First-principles data

We ran LDA on m-HfO2 (remark: doubtful: it includes the strain energy of another functional's geometry) and found that its energy relative to the fluorite phase is -59.55 meV per atom.